Computed values

Within HSE06 on r2SCAN geometries, an O atom (bonded to 1 In and 2 Zn; 3.99 Å from the defect) at interstitial H (charge -1; as H on metal; nearest metals Ga at 1.6 Å, Ga at 3.3 Å, Zn at 3.5 Å, Zn at 3.5 Å and Ga at 3.6 Å) in amorphous InGaZnO4 of low density (4.75 g/cm³) (remark: such values missed their lab check; a learned potential made the glass; usually not the lowest form at this charge; includes a lasting rearrangement of the glass) is found to have a ¹⁷O quadrupole coupling C_Q (eQV_zz/h) of 4.46 MHz.